Simulation summary

At the rev-vdW-DF2 level, the step in which adsorbed RuF₅ and adsorbed AlH₃ react to give adsorbed AlH₃F and adsorbed RuF₄ on Al-terminated RuAl(100) shows a stretched Ru-F bond length in the TS geometry (bond breaking) of 2.73 angstrom, a forming F-Al bond distance at the TS of 4.08 angstrom, an imaginary frequency of the transition state (magnitude, rigid slab) of 192 cm^-1, a net adsorbate charge at the transition state from Bader analysis of -3.59 e and an E_ZPE(TS) − E_ZPE(IS) of -0.03 eV.
At the rev-vdW-DF2 level, the elementary step RuOF₄* + B* → RuOF₃* + BF* on Ru(0001) (remark: a lower path, on which other bonds change too, may exist) shows a stretched Ru-F bond length in the TS geometry (bond breaking) of 2.08 angstrom, a forming F-B bond distance at the TS of 2.08 angstrom, an imaginary frequency of the transition state (magnitude, rigid slab) of 269 cm^-1, a net adsorbate charge at the transition state from Bader analysis of -1.54 e and an E_ZPE(TS) − E_ZPE(IS) of -0.03 eV.